Relaxed structures from a DFT study of interstitial H at the In core of the 30° Shockley partial in InP (F-43m)

They can include metastable forms and reference structures, such as a clean host or a free molecule. Learned potentials proposed many of the starting structures, and made any amorphous part.

The defect in the dipole's cell (HIn288P288, charge +1), relaxed in r2SCAN:
577
Lattice="22.3452 -20.4671 0.9988 21.172 20.4671 -0.9253 0 0 16.707" pbc="T T T"
P 13.007 9.789 -0.404
In 27.546 7.221 -0.254
P 27.513 9.776 -0.257
In 15.435 10.628 -0.275
In 29.908 10.642 -0.342
P 17.894 6.388 -0.228
P 25.142 6.373 -0.196
In 20.313 7.227 -0.192
P 20.285 9.782 -0.207
In 22.698 10.628 -0.202
P 15.468 13.192 -0.249
P 22.7 13.184 -0.162
In 17.893 14.038 -0.172
In 25.105 14.036 -0.198
In 25.213 3.819 -0.134
P 17.967 16.597 -0.077
P 25.131 16.591 -0.114
In 20.392 17.468 -0.056
In 15.858 0.442 0.035
In 22.941 0.413 0.021
P 13.521 -0.48 0.141
In 27.99 -2.988 0.242
In 13.548 -3.034 0.294
P 30.529 -7.232 0.394
P 32.981 -3.751 0.382
In 11.176 -6.567 0.485
In 32.949 -6.335 0.489
P 11.226 -4.051 0.495
P 8.738 -7.284 0.62
In 6.347 -3.005 0.739
In 35.423 -2.931 0.85
P 6.394 -0.442 0.872
In 4.061 0.469 0.993
P 42.963 -0.44 1.1
In 40.572 0.426 1.17
P 4.409 3.004 1.246
P 35.617 -0.394 1.272
In 6.861 3.833 1.306
P 6.922 6.39 1.422
In 35.93 3.895 1.522
P 9.975 -0.638 1.633
P 35.972 6.442 1.56
In 9.36 7.204 1.618
P 11.892 2.921 1.719
P 33.525 3.129 1.693
In 31.14 7.298 1.711
P 31.129 9.84 1.733
In 11.796 10.668 1.666
In 14.302 3.825 1.845
P 14.244 6.382 1.764
P 28.76 6.388 1.829
P 16.655 9.785 1.823
In 26.31 10.627 1.839
In 28.817 3.831 1.896
P 21.524 6.376 1.903
In 16.669 7.227 1.851
In 23.934 7.223 1.893
P 23.904 9.779 1.883
In 19.075 10.63 1.881
P 19.094 13.189 1.919
P 26.305 13.183 1.876
In 21.508 14.043 1.936
P 31.267 -0.456 1.984
P 19.182 2.975 1.953
P 26.423 2.968 1.958
In 21.594 3.822 1.968
P 21.568 16.601 2.029
In 23.979 17.468 2.001
P 24.17 -0.444 2.111
In 12.244 0.41 2.144
In 19.346 0.426 2.133
In 26.565 0.415 2.077
P 16.946 -0.427 2.185
P 19.533 -17.483 2.299
In 21.942 -16.617 2.251
P 22.008 -14.06 2.336
In 24.424 -13.21 2.342
In 21.995 -6.393 2.34
P 21.926 -3.838 2.263
In 17.102 -2.979 2.3
In 24.338 -2.995 2.272
In 33.508 0.663 2.332
In 17.205 -13.187 2.399
P 24.445 -10.652 2.373
P 17.203 -10.635 2.427
In 19.612 -9.792 2.377
In 26.866 -9.809 2.418
P 19.583 -7.237 2.359
P 26.855 -7.249 2.386
In 14.753 -6.402 2.449
P 14.708 -3.846 2.409
P 29.23 -3.843 2.36
In 31.647 -2.958 2.399
In 29.276 -6.402 2.462
In 9.963 -3.102 2.478
P 31.728 -10.687 2.563
In 12.375 -9.813 2.569
P 12.357 -7.265 2.61
P 34.165 -7.222 2.603
In 7.533 -6.435 2.716
In 36.599 -6.403 2.827
P 7.559 -3.884 2.777
In 7.824 0.43 2.804
P 36.662 -3.841 2.918
In 39.109 -3.01 3.017
P 2.976 -0.44 3.101
P 39.369 -0.46 3.237
In 0.59 0.436 3.161
In 36.981 0.377 3.345
P 8.135 2.93 3.378
P 37.101 2.96 3.57
In 10.593 3.724 3.747
P 10.585 6.308 3.729
In 34.774 7.275 3.664
In 32.377 3.991 3.808
P 32.345 6.517 3.796
In 13.001 7.211 3.835
P 13.007 9.785 3.773
In 29.922 10.664 3.833
In 27.551 7.24 3.918
P 27.523 9.794 3.919
In 15.432 10.633 3.901
P 15.458 13.197 3.926
P 15.525 2.97 3.97
P 30.036 2.968 3.965
In 17.952 3.817 4.027
In 25.212 3.824 4.038
P 17.887 6.374 3.951
P 25.149 6.379 3.979
In 20.307 7.222 3.987
P 20.287 9.78 3.97
In 22.7 10.633 3.975
P 22.716 13.192 4.013
In 17.884 14.038 4.009
In 25.125 14.051 3.979
In 30.119 0.39 4.109
P 22.813 2.97 4.064
P 17.948 16.597 4.11
P 25.191 16.613 4.061
In 20.369 17.463 4.126
P 27.732 -0.453 4.198
P 20.579 -0.438 4.208
In 15.66 0.425 4.237
In 22.971 0.419 4.19
P 23.134 -17.474 4.336
In 25.555 -16.612 4.342
In 20.718 -2.99 4.347
In 18.322 -16.625 4.395
P 25.63 -14.055 4.435
In 20.8 -13.207 4.43
P 23.207 -7.244 4.436
In 18.378 -6.393 4.45
P 18.317 -3.84 4.381
P 25.561 -3.849 4.379
In 27.978 -2.997 4.42
P 13.221 -0.435 4.37
P 18.391 -14.064 4.473
In 28.055 -13.21 4.501
P 20.813 -10.648 4.463
P 28.091 -10.647 4.518
In 16.003 -9.796 4.527
In 23.228 -9.801 4.457
P 15.976 -7.246 4.519
In 25.626 -6.405 4.463
P 32.99 -3.732 4.543
In 13.476 -2.985 4.476
P 13.603 -10.652 4.622
In 30.519 -9.8 4.63
P 30.533 -7.225 4.569
In 11.114 -6.356 4.672
In 32.952 -6.319 4.66
P 11.057 -3.765 4.69
P 8.732 -7.252 4.797
In 6.435 -2.999 4.908
In 35.457 -2.975 5.015
P 6.738 -0.439 4.998
In 4.293 0.428 5.138
In 33.592 0.656 5.131
P 42.886 -0.445 5.291
In 40.501 0.429 5.366
P 4.446 2.982 5.413
P 35.836 -0.472 5.476
In 6.884 3.817 5.463
P 6.933 6.38 5.585
In 35.955 3.904 5.67
P 35.981 6.449 5.739
In 9.365 7.204 5.787
In 11.795 10.669 5.839
P 11.84 2.886 5.926
P 33.569 3.106 5.863
P 14.23 6.359 5.946
In 31.134 7.307 5.896
P 31.127 9.846 5.912
In 14.272 3.794 6.033
In 28.807 3.836 6.026
P 28.755 6.393 6
In 16.657 7.216 6.026
P 16.649 9.777 5.997
In 26.309 10.622 6.016
P 19.189 2.975 6.127
P 26.416 2.97 6.131
In 21.599 3.821 6.144
P 21.526 6.375 6.079
In 23.936 7.221 6.067
P 23.902 9.776 6.059
In 19.072 10.625 6.055
P 19.095 13.185 6.092
P 26.299 13.175 6.059
In 21.51 14.043 6.107
P 31.471 -0.382 6.186
P 21.574 16.602 6.194
In 23.985 17.478 6.158
P 16.968 -0.436 6.282
P 24.146 -0.447 6.302
In 19.362 0.425 6.27
In 26.532 0.417 6.267
In 21.928 -16.614 6.429
P 19.517 -17.48 6.472
P 22.002 -14.057 6.513
In 24.417 -13.199 6.52
P 24.446 -10.642 6.549
P 19.582 -7.236 6.543
In 21.993 -6.394 6.522
P 14.71 -3.856 6.535
P 21.924 -3.84 6.45
P 29.257 -3.819 6.529
In 17.101 -2.988 6.456
In 24.335 -2.997 6.452
In 17.212 -13.184 6.573
P 17.205 -10.632 6.612
In 19.613 -9.79 6.557
In 26.869 -9.799 6.597
P 26.865 -7.238 6.562
In 14.758 -6.41 6.605
In 29.289 -6.384 6.635
In 31.675 -2.911 6.563
In 12.102 0.402 6.566
P 31.729 -10.687 6.736
In 12.375 -9.82 6.701
P 12.36 -7.273 6.699
P 34.163 -7.222 6.775
In 7.527 -6.451 6.908
In 9.926 -3.102 6.919
In 36.598 -6.412 7.014
P 7.527 -3.904 6.999
P 36.654 -3.852 7.116
In 39.095 -3.001 7.205
P 3.002 -0.427 7.191
In 7.681 0.449 7.231
In 0.607 0.436 7.282
P 39.326 -0.448 7.46
In 36.949 0.457 7.571
P 8.091 2.967 7.58
P 9.931 -0.629 7.743
P 37.11 3.008 7.749
In 34.765 7.293 7.833
In 10.561 3.744 7.943
In 32.349 3.935 7.926
P 10.576 6.323 7.908
P 13.007 9.789 7.948
P 32.352 6.476 7.96
In 12.997 7.215 8.011
In 29.908 10.642 8.016
P 15.554 2.975 8.143
P 29.997 3.005 8.128
P 17.894 6.388 8.126
In 27.545 7.222 8.097
P 20.285 9.782 8.147
P 27.513 9.776 8.098
In 15.435 10.628 8.079
P 15.468 13.192 8.104
In 30.144 0.457 8.191
P 22.809 2.966 8.245
In 17.967 3.836 8.197
In 25.212 3.82 8.217
P 25.142 6.373 8.158
In 20.313 7.227 8.162
In 22.698 10.628 8.151
P 22.7 13.184 8.191
In 17.893 14.04 8.183
In 25.105 14.035 8.156
P 25.131 16.59 8.24
P 27.771 -0.442 8.345
P 17.965 16.6 8.28
In 20.391 17.469 8.299
P 20.536 -0.433 8.395
In 15.859 0.442 8.388
In 22.939 0.414 8.379
P 23.139 -17.475 8.503
In 25.563 -16.614 8.5
In 20.701 -2.984 8.525
P 13.522 -0.48 8.494
In 18.343 -16.613 8.578
P 25.632 -14.057 8.6
In 20.805 -13.202 8.61
P 20.82 -10.645 8.64
In 23.234 -9.798 8.636
P 23.215 -7.241 8.613
In 18.364 -6.388 8.629
In 25.633 -6.398 8.638
P 18.295 -3.832 8.56
P 25.575 -3.841 8.554
In 13.549 -3.035 8.648
In 27.992 -2.988 8.586
P 18.396 -14.056 8.652
In 28.061 -13.223 8.668
P 28.091 -10.657 8.692
In 15.987 -9.79 8.704
P 15.956 -7.235 8.701
P 30.528 -7.231 8.745
P 32.972 -3.751 8.716
P 13.576 -10.622 8.799
In 30.517 -9.807 8.805
In 11.177 -6.568 8.839
In 32.948 -6.338 8.835
P 11.227 -4.053 8.849
P 8.738 -7.285 8.976
In 6.347 -3.005 9.093
In 35.414 -2.976 9.19
P 6.394 -0.442 9.227
In 4.061 0.469 9.348
P 42.955 -0.439 9.46
In 40.562 0.427 9.53
P 35.669 -0.428 9.615
P 4.409 3.004 9.601
In 6.861 3.834 9.66
P 6.922 6.39 9.775
In 35.961 3.912 9.852
P 35.974 6.452 9.907
P 9.977 -0.638 9.986
P 33.536 3.174 10.022
In 9.361 7.204 9.971
In 11.796 10.667 10.018
P 11.893 2.923 10.072
P 14.245 6.384 10.117
In 31.145 7.287 10.063
P 31.132 9.831 10.089
In 33.488 0.675 10.221
In 14.303 3.827 10.198
In 28.812 3.837 10.231
P 28.761 6.392 10.182
In 16.669 7.228 10.205
In 23.933 7.224 10.246
P 16.654 9.786 10.177
P 23.903 9.779 10.237
In 19.075 10.631 10.234
In 26.31 10.627 10.193
P 26.305 13.182 10.23
P 31.263 -0.468 10.318
P 19.182 2.975 10.307
P 26.423 2.968 10.311
In 21.593 3.822 10.322
P 21.523 6.376 10.257
P 19.094 13.19 10.273
In 21.509 14.043 10.289
In 26.573 0.416 10.43
P 21.568 16.601 10.383
In 23.98 17.468 10.355
P 16.945 -0.427 10.539
P 24.177 -0.443 10.466
In 12.245 0.412 10.496
In 19.345 0.427 10.487
In 21.942 -16.617 10.605
P 21.929 -3.837 10.617
In 24.341 -2.994 10.625
P 19.531 -17.481 10.652
P 22.007 -14.06 10.69
In 17.21 -13.183 10.749
In 24.424 -13.209 10.695
P 24.446 -10.65 10.726
In 19.613 -9.79 10.73
P 19.584 -7.235 10.712
P 26.857 -7.247 10.739
In 21.996 -6.392 10.694
P 29.234 -3.839 10.71
In 17.102 -2.98 10.653
In 31.658 -2.981 10.748
P 17.204 -10.633 10.78
In 26.867 -9.808 10.771
In 14.753 -6.403 10.802
In 29.279 -6.401 10.814
P 14.708 -3.847 10.763
In 9.963 -3.103 10.831
P 31.728 -10.686 10.916
In 12.375 -9.816 10.921
P 12.357 -7.268 10.964
P 34.164 -7.222 10.954
In 7.532 -6.435 11.071
P 7.56 -3.885 11.13
In 36.6 -6.407 11.182
In 7.827 0.43 11.157
P 36.656 -3.841 11.273
In 39.105 -3.007 11.371
P 2.976 -0.439 11.456
In 0.589 0.436 11.515
P 39.333 -0.45 11.595
In 36.954 0.419 11.717
P 8.136 2.93 11.731
P 37.096 2.986 11.924
In 34.776 7.272 12.017
H 33.543 0.672 12.088
In 10.594 3.726 12.1
P 10.585 6.31 12.082
P 32.353 6.491 12.148
P 13.007 9.786 12.127
In 32.362 3.961 12.156
In 13.002 7.212 12.188
In 29.924 10.661 12.186
P 15.526 2.971 12.324
P 30.022 2.978 12.316
P 17.887 6.374 12.305
P 25.149 6.38 12.332
In 20.306 7.222 12.34
In 27.55 7.24 12.271
P 20.287 9.78 12.323
P 27.524 9.794 12.273
In 15.432 10.634 12.255
In 22.7 10.633 12.329
P 15.457 13.199 12.282
In 25.125 14.051 12.332
In 30.137 0.417 12.443
P 22.813 2.97 12.417
In 17.952 3.817 12.38
In 25.211 3.826 12.39
P 22.716 13.192 12.367
In 17.884 14.04 12.362
P 25.192 16.613 12.415
P 27.757 -0.45 12.548
In 22.972 0.419 12.543
P 17.945 16.6 12.462
In 20.368 17.463 12.479
P 20.581 -0.438 12.561
In 15.659 0.426 12.59
P 23.133 -17.474 12.691
In 18.332 -16.618 12.75
In 25.554 -16.611 12.696
P 18.318 -3.84 12.734
P 25.567 -3.845 12.733
In 20.719 -2.989 12.7
P 13.22 -0.434 12.722
P 18.391 -14.059 12.827
P 25.63 -14.055 12.788
In 20.802 -13.204 12.783
P 20.814 -10.646 12.817
In 23.23 -9.799 12.811
P 23.209 -7.241 12.79
In 18.378 -6.394 12.803
In 25.629 -6.402 12.817
In 13.475 -2.985 12.829
In 27.985 -2.997 12.774
In 28.055 -13.21 12.855
P 28.091 -10.647 12.871
In 16.002 -9.797 12.88
P 15.975 -7.247 12.873
P 30.531 -7.226 12.923
P 32.985 -3.74 12.903
P 13.601 -10.656 12.976
In 30.519 -9.802 12.984
In 11.114 -6.357 13.025
In 32.953 -6.332 13.015
P 11.058 -3.767 13.042
P 8.733 -7.255 13.151
In 6.435 -2.999 13.261
In 35.447 -2.996 13.375
P 6.739 -0.439 13.35
In 4.295 0.428 13.49
P 42.878 -0.443 13.641
In 40.492 0.431 13.718
P 35.827 -0.477 13.845
P 4.447 2.982 13.766
In 6.886 3.817 13.817
In 33.599 0.668 13.95
P 6.934 6.379 13.938
In 35.982 3.92 14.042
P 35.981 6.459 14.098
In 9.365 7.204 14.14
P 33.571 3.162 14.242
In 31.138 7.297 14.249
In 11.796 10.668 14.194
P 11.841 2.887 14.28
P 14.23 6.36 14.299
P 31.129 9.838 14.263
In 14.273 3.795 14.387
In 28.801 3.84 14.393
P 21.526 6.375 14.432
P 28.756 6.394 14.353
In 16.657 7.216 14.38
In 23.935 7.221 14.421
P 16.649 9.778 14.35
P 23.902 9.776 14.413
In 19.072 10.626 14.408
In 26.309 10.622 14.37
P 19.095 13.185 14.444
P 26.299 13.175 14.412
P 19.189 2.975 14.481
P 26.414 2.969 14.483
In 21.6 3.821 14.497
In 21.51 14.043 14.46
P 21.575 16.602 14.546
In 23.985 17.478 14.511
P 16.967 -0.437 14.635
P 31.409 -0.42 14.553
In 19.361 0.425 14.622
In 26.541 0.416 14.619
P 24.153 -0.446 14.652
P 19.514 -17.479 14.829
In 21.928 -16.613 14.783
P 21.925 -3.839 14.803
In 17.101 -2.988 14.809
In 24.337 -2.996 14.806
P 22.001 -14.056 14.867
In 17.216 -13.18 14.93
In 24.417 -13.199 14.873
P 24.446 -10.642 14.902
In 19.614 -9.789 14.911
P 19.582 -7.235 14.897
P 26.864 -7.238 14.917
In 21.994 -6.393 14.875
P 14.709 -3.856 14.889
P 29.253 -3.822 14.889
In 31.681 -2.958 14.945
In 12.103 0.403 14.918
P 17.205 -10.629 14.966
In 26.869 -9.8 14.951
In 14.758 -6.41 14.959
In 29.287 -6.389 14.993
P 31.729 -10.687 15.09
In 12.375 -9.822 15.056
P 12.359 -7.275 15.052
P 34.163 -7.222 15.133
In 7.527 -6.45 15.26
In 9.927 -3.101 15.271
In 36.597 -6.409 15.371
P 7.528 -3.904 15.352
P 36.649 -3.847 15.48
P 3.004 -0.427 15.542
In 39.092 -3.003 15.559
In 0.608 0.437 15.63
In 7.683 0.447 15.584
P 39.321 -0.448 15.811
P 8.092 2.966 15.934
In 36.948 0.456 15.971
P 9.932 -0.628 16.097
P 37.108 3.01 16.12
In 34.764 7.293 16.202
In 10.562 3.744 16.296
In 32.343 3.938 16.342
P 10.576 6.323 16.261
P 32.351 6.479 16.32
In 12.997 7.215 16.365
P 15.555 2.976 16.496
P 29.992 3.003 16.486
In 30.144 0.459 16.599
P 22.81 2.966 16.597
In 17.967 3.836 16.551
P 20.536 -0.433 16.746
P 27.768 -0.442 16.7
P 23.139 -17.475 16.855
In 18.342 -16.612 16.938
In 25.563 -16.614 16.853
P 18.294 -3.831 16.913
P 25.573 -3.841 16.907
In 20.701 -2.984 16.878
P 18.396 -14.055 17.008
P 25.633 -14.057 16.953
In 20.805 -13.202 16.964
In 28.061 -13.223 17.022
P 28.091 -10.657 17.045
P 20.819 -10.645 16.994
In 23.233 -9.798 16.99
P 23.214 -7.241 16.967
In 18.364 -6.387 16.983
In 25.632 -6.398 16.993
In 15.987 -9.789 17.06
P 15.956 -7.234 17.054
P 13.575 -10.621 17.155
In 30.517 -9.807 17.16
